caesium tetrachloropalladate(II) (P4/mmm) | r2SCAN with spin–orbit coupling | valence spin splitting 0.00 meV | valence spin splitting coefficient α 0.00 eV Å | conduction spin splitting 0.00 meV | conduction spin splitting coefficient α 0.00 eV Å